Relaxed structures from a DFT study of the reaction SiH3* + H* → SiH4(g) (recombinative desorption) at two neighbouring top atoms (Al-SiH3 and Al-H) on otherwise H-covered AlN(0001)

They can include metastable forms and reference structures, such as a clean host or a free molecule. Learned potentials proposed many of the starting structures, and made any amorphous part.

A slab (Al48B3F9H20N48Si), relaxed in r2SCAN+rVV10 with the first 45 atoms held:
129
Lattice="10.7519 0 0 -5.3759 9.3114 0 0 0 27.5" pbc="T T F"
F 3.006 1.156 6
F 8.248 2.026 6
F -0.502 3.026 6
F -2.37 4.259 6
F 2.872 5.129 6
F 4.874 6.13 6
F 3.006 7.363 6
F -2.504 8.233 6
F -0.502 9.234 6
B 3.584 0 6.457
B -1.792 3.104 6.457
B 3.584 6.208 6.457
H 8.96 0 6.987
H 0.896 1.552 6.987
H 6.272 1.552 6.987
H 3.584 3.104 6.987
H 0.896 4.656 6.987
H 6.272 4.656 6.987
H -1.792 6.208 6.987
H -4.48 7.76 6.987
H 0.896 7.76 6.987
N 3.584 0 7.997
N 8.96 0 7.997
N 0.896 1.552 7.997
N 6.272 1.552 7.997
N -1.792 3.104 7.997
N 3.584 3.104 7.997
N 0.896 4.656 7.997
N 6.272 4.656 7.997
N -1.792 6.208 7.997
N 3.584 6.208 7.997
N -4.48 7.76 7.997
N 0.896 7.76 7.997
Al 1.792 0 8.585
Al 7.168 0 8.585
Al -0.896 1.552 8.585
Al 4.48 1.552 8.585
Al 1.792 3.104 8.585
Al 7.168 3.104 8.585
Al -0.896 4.656 8.585
Al 4.48 4.656 8.585
Al -3.584 6.208 8.585
Al 1.792 6.208 8.585
Al -0.896 7.76 8.585
Al 4.48 7.76 8.585
N 7.169 0 10.464
N 9.858 1.544 10.475
N 4.481 1.555 10.474
N 1.792 3.104 10.46
N 7.163 3.1 10.474
N -0.894 4.659 10.474
N 4.483 4.651 10.468
N -3.585 6.211 10.458
N 1.784 6.209 10.467
N -0.891 7.76 10.475
N 4.482 7.767 10.466
N -3.587 9.31 10.477
Al 3.585 0.002 11.095
Al 6.269 1.548 11.094
Al 0.896 1.552 11.088
Al -1.791 3.1 11.084
Al 3.585 3.105 11.088
Al 0.899 4.66 11.09
Al 6.273 4.656 11.082
Al -1.792 6.211 11.082
Al 3.583 6.211 11.076
Al 0.9 7.758 11.097
Al 6.264 7.76 11.094
Al 3.585 9.306 11.101
N 6.28 4.66 12.95
N 3.585 0.006 13.014
N 6.264 1.546 12.971
N 0.898 1.554 12.961
N 3.582 3.109 12.96
N 8.963 3.096 12.994
N 0.902 4.66 12.963
N -1.793 6.215 12.951
N 3.582 6.211 12.962
N 0.904 7.759 12.972
N 6.258 7.757 12.968
N 3.582 9.301 12.981
Al 9.872 1.521 13.58
Al 4.486 1.589 13.594
Al 1.793 3.107 13.598
Al 7.142 3.103 13.562
Al -0.885 4.681 13.556
Al 4.488 4.661 13.561
Al -3.583 6.213 13.595
Al 1.796 6.208 13.601
Al -0.876 7.736 13.578
Al 4.473 7.75 13.622
Al -3.618 9.307 13.575
Al 1.791 9.31 13.625
N -0.907 4.669 15.439
N 4.509 4.656 15.419
N -3.574 6.218 15.444
N 7.16 0.007 15.483
N -0.881 1.54 15.481
N 4.459 1.584 15.518
N 1.791 3.106 15.454
N 7.163 3.092 15.451
N 1.794 6.2 15.484
N 4.464 7.735 15.517
N -0.888 7.755 15.472
N -3.604 9.307 15.465
Al -1.789 3.102 15.73
Al -1.803 9.308 15.743
Al 3.582 6.16 16.016
Al 3.557 3.169 16.141
Al 0.88 4.646 16.128
Al 6.297 4.676 16.103
Al 6.281 1.544 16.181
Al 0.918 1.569 16.164
Al -1.814 6.209 16.162
Al 6.274 7.733 16.172
Al 0.911 7.766 16.174
Al 3.565 9.301 16.185
H 1.025 1.579 17.748
H 0.774 4.617 17.701
H 6.319 4.665 17.679
H -1.792 6.196 17.741
H 8.955 0.043 17.766
H 6.234 1.611 17.764
H 3.501 5.742 17.808
H -4.435 7.755 17.753
H 0.904 7.759 17.757
Si 3.501 4.233 18.418
H 4.729 4.343 19.236
H 2.343 4.306 19.333
